Computed values

At the r²SCAN level, Ga2TeS (Fmmm, orthorhombic) (at a pressure of 3 GPa) shows a V/N of 23 A^3/atom.
According to r²SCAN, a freestanding sheet of NiH2O2 has an average electron effective mass of 0.71 m0.